Computed values

Crystal	Space group	Case	Functional	Remark	Result
gaseous MoCl2(NCMe)	-	name: (acetonitrile)dichloromolybdenum	binary-encounter-Bethe (BEB) theory on G0W0 levels//ωB97X-D3(BJ)	not checked against measurements	total electron-impact ionization cross section at 10 eV 0.233 Å²; total electron-impact ionization cross section at 12 eV 0.789 Å²; total electron-impact ionization cross section at 15 eV 3.11 Å²; total electron-impact ionization cross section at 20 eV 7.49 Å²; total electron-impact ionization cross section at 30 eV 13.3 Å²; total electron-impact ionization cross section at 50 eV 17.9 Å²
amorphous indium-gallium oxide (1:5 In:Ga)	-	O atom (neighbours Ga at 1.89 Å (which has 5 O), Ga at 1.95 Å (6 O), Ga at 2.02 Å (5 O)), defect-free, melt-quenched sample 8, broadened by 1 eV, energy scale aligned to the experimental peak of ZnO	LAK with a full core hole on r²SCAN geometries	not checked against measurements; a learned potential made the glass	O K-edge XAS peak cross-section (1st of 4 peaks) 1.04 Mb; σ_abs at O K-edge peak 2 of 4 0.75 Mb; O K-edge NEXAFS cross section at the 3rd of 4 maxima 0.64 Mb; σ_peak (O K-edge, peak 4 of 4) 0.48 Mb
fluorinated α-Al2O3(0001), with 10.2 F per nm²	-	reaction Al(SCH3)2* + F* + CH3SH(g) → Al(SCH3)3* + HF(g) at a top Al atom (originally bonded to 3 F and 3 O), in a rebuilt form of the surface, 1.37 nm² cell	ωB97M-V//r²SCAN+rVV10	not checked against measurements; a state may be metastable; the surface has many rebuilt forms, and lower ones may exist	reaction energy of the ligand uptake step 0.62 eV
RuOF4(a) → RuOF3(a) + F(a) on the Ru(0001) surface with a preadsorbed boron density of 23.6 atoms/nm²	-	simulation cell of 1.02 nm² in the surface plane	rev-vdW-DF2	this method missed its lab check on clean surfaces' barriers; it may split as it lands; the layer has a lower arrangement that the search missed; the search may have missed a lower arrangement of the layer	energy barrier for the surface reaction from the adsorbed initial state 0.30 eV
Al vacancy near the interface of pseudomorphic Al0.25Ga0.75N on GaN(0001)	-	Al0.25Ga0.75N side, 1.6 Å from interface 1, adjacent GaN (0001) with Ga polarity, 4 N bonded site	hybrid DFT (HSE06)	one site in one model	net spin moment of the cell at charge -2 1 μ_B; d_min(N–N) across the vacancy, q = -2 3.48 angstrom; maximum on-site spin moment from Hirshfeld partitioning, on N, charge state -2 0.75 μ_B
orthorhombic Ni2Si	Pnma, no. 62	Be interstitial	DFT (r2SCAN)	-	Be Bader charge 1.57 e; magnetic moment on the Be atom 0 μ_B; relaxation volume 11.7 Å^3; shortest beryllium-nickel distance 1.94 angstrom; shortest beryllium-silicon distance 2.30 angstrom
reaction Rh(EtCp)(chd)* → Rh(cyclo[CH2CHCHCHCHCH])(EtCp)* + H* on Rh(111) precovered with 7.6 O per nm²	-	1.57 nm² cell, chd: 1,3-cyclohexadiene	optB88-vdW//rev-vdW-DF2	the same calculation in rev-vdW-DF2 missed its lab check on clean surfaces' barriers; the layer has a lower arrangement that the search missed; counts from the reactant's rearranged layer; the top may be too high, as its layer is in a higher form than the reactant's; the search may have missed a lower arrangement of the layer; it binds differently on the clean surface	transition-state destabilisation relative to the clean surface, both energies referenced to the gas (positive = less stable) -0.42 eV
amorphous gallium-zinc oxide (1:1 Ga:Zn)	-	no defects, quench #5	LAK ΔSCF on r²SCAN geometries	such values missed their lab check; a learned potential made the glass	shift in the mean binding-energy separation (O 1s minus Ga 2p) with respect to crystalline β-Ga2O3 -0.08 eV; change in the average core-level separation Eb(O 1s) − Eb(Zn 2p) compared with the ZnO crystal -0.12 eV
AlN	P63mc, no. 186	ordered B-for-Al substitution (1 per 8 Al sites), wurtzite phase, neutral Al7BN8 cell with P3m1 symmetry, under uniaxial tensile stress in the [0001] direction	DFT (r2SCAN)	the structure may change to another form before the highest stress	volume strain εV in tension at ε = 11.6% 8.3 %; volume strain εV in tension at ε = 12.8% 9.4 %; volume strain εV in tension at ε = 13.4% 10.0 %; volume strain εV in tension at ε = 13.8% 10.3 %; volume strain εV in tension at ε = 14.1% 10.3 %
low quartz (SiO2)	-	N incorporated on the O sublattice neighboring Ga incorporated on the Si sublattice, global-minimum configuration found for each charge state	hybrid DFT (HSE06)	not checked against measurements	charge-state transition level (0/-1) referenced to the VBM 2.96 eV; ∂(ε(0/-1) − E_VBM)/∂P -18 meV/GPa; pressure coefficient of the energy separation from the (0/-1) level up to the CBM 123 meV/GPa
monoclinic ZrO2	P21/c, no. 14	Sc incorporated on the Zr sublattice neighboring N incorporated on the O sublattice, global-minimum configuration found for each charge state	hybrid DFT (HSE06)	the spin is unsure; not checked against measurements	hydrostatic strain-induced shift in formation energy for charge state q = +2 at ΔV/V = -1.5%, with EF at the valence band maximum 20 meV; hydrostatic strain-induced shift in formation energy for charge state q = +2 at ΔV/V = +1.5%, with EF at the valence band maximum -44 meV; formation enthalpy change of the defect in charge state +2 with -2% equibiaxial strain in the (001) plane, Fermi energy at the valence-band edge -111 meV; formation enthalpy change of the defect in charge state +2 with +2% equibiaxial strain in the (001) plane, Fermi energy at the valence-band edge -81 meV; ΔEf (q = +2, EF = E_VBM) at -1% strain under uniaxial stress along [100] 14 meV; ΔEf (q = +2, EF = E_VBM) at +1% strain under uniaxial stress along [100] -19 meV
6-layer stack of BN in Ab Bc Ab Bc Ca Bc stacking	-	stacking listed bottom to top, anions in uppercase	optB86b-vdW	not checked against measurements	separation of the closest atomic planes of layers 1 and 2 (numbered bottom to top) 3.258 angstrom; separation of the closest atomic planes of layers 2 and 3 (numbered bottom to top) 3.246 angstrom; separation of the closest atomic planes of layers 3 and 4 (numbered bottom to top) 3.246 angstrom; separation of the closest atomic planes of layers 4 and 5 (numbered bottom to top) 3.249 angstrom; separation of the closest atomic planes of layers 5 and 6 (numbered bottom to top) 3.258 angstrom